Calculated properties

Formula  Space group  System  Method  Remark  Result
YSc3In2N6  P-3m1  neutral H interstitial, 36-atom cell  DFT (r2SCAN)  -  largest shift of a host atom 0.251 Å
Hf3Si2  P4/mbm  Pb substituting for Si, 1 in 12  DFT (r2SCAN)  -  lattice constant a 7.064 Å; lattice constant c 3.680 Å; mean distance from the doped site to its 9 nearest neighbours 2.862 Å; change in volume per atom 2.370 %
alpha-B  R-3m  Be substituting for B (6-fold site), 1 in 48  PBE0  -  calculated gap between filled and empty levels 1.207 eV; net spin moment of the cell 1 μB; largest spin moment on one atom 0.254 μB
NiSe2V2O10  P-1  neutral Ni-on-Se antisite, 30-atom cell, from the pure elements  DFT (PBEsol)  -  formation energy 1.93 eV
PtCu5  Cm, No. 8  Au_Cu (site 5 of 5), sublattice concentration 1/30  DFT (r2SCAN)  -  density of states within about 0.4 eV of the Fermi level 0.360 states/eV per atom
Ba4Rh2AgAuN2  I4/mmm, No. 139  -  DFT (r2SCAN)  -  density of states within about 0.4 eV of the Fermi level 0.387 states/eV per atom; shear modulus (Hill average) 28.79 GPa; Young's modulus (Hill average) 74.90 GPa; energy of mixing from Ba2RhAgN and Ba2RhAuN in the P4/mmm structure -0.013 meV/atom; Poisson's ratio (Hill average) 0.301; longitudinal speed of sound in a polycrystal 3.751 km/s
MgCu2SiSe3Te  Cm, No. 8  (010) face, 8.2 Å thick film  optPBE-vdW  doubtful: it includes the strain energy of another functional's geometry  surface energy 0.55 J/m2
Hf6NO  R-3, No. 148  (10-10) face, 8.0 Å thick film  DFT (r2SCAN)  -  work function 3.24 eV